Computed values

[AM05] monoclinic Co5Ni2(001) slab (space group C2/m), 16.2 Å thick layer: total magnetic moment per atom = 1.39 μB per atom
[DFT-r2SCAN] rhombohedral Ba2LaTaO6 (space group R-3), Ta-site Pd, sublattice concentration 1/4: energy of substitution = 10.86 eV
[rMS-RPBEl] W4Ag (space group I4/m): average DOS within approximately ±0.4 eV of the Fermi level = 0.769 states/eV per atom
[DFT-r2SCAN] orthorhombic Ti3Rh6Sn2Ge (space group Immm): isotropic aggregate VS = 2.769 km/s, Debye temperature from elastic constants = 374.7 K
[r2SCAN+rVV10] tetragonal copper cobalt germanium sulfide (space group I-42m), Ge-site Al, sublattice concentration 1/4 (remark: not the ground state; doubtful: the moment doesn't fit the electron count, so bands are partly filled on this k-mesh): total spin moment ms of the cell = 11.93 μ_B, largest on-site spin moment = 2.331 μ_B
[r2SCAN+SOC] Zr2TiMoC4 (space group C2/m), neutral Ti vacancy, 32-atom cell: average DOS within approximately ±0.4 eV of the Fermi level = 0.241 states/eV per atom
[MACE-MPA-0 (machine-learned potential)] tetragonal Li5PS (space group P4/mmm), neutral S monovacancy, 56-atom simulation cell, with respect to the elemental phases: E_form = 4.68 eV
[DFT-PBEsol] CoNi3Cu2 (space group Pmn21), (100) surface, 6.2 Å film: calculated band gap = 0.00 eV
[DFT-r2SCAN] cubic Sc4Sn3 (space group I-43d), neutral Sn monovacancy, 28-atom host supercell: average nearest-neighbor outward relaxation at the defect site = 0.031 Å, largest displacement of a host atom = 0.113 Å
[optB88-vdW] Ta2Se, neutral Ta monovacancy (14-fold site) in a sheet, 54-atom cell, Se-rich growth conditions (remark: doubtful: it includes the strain energy of another functional's geometry): E_form = 2.43 eV
[DFT-r2SCAN] rhombohedral Sr4S3(10-11) slab (space group R-3m), 3.6 Å thick layer: calculated band gap = 0.00 eV
[HSE06+D3] orthorhombic HfNAt (space group Pmmn), 2D sheet, layer count 2: conduction band minimum below the vacuum level = 3.56 eV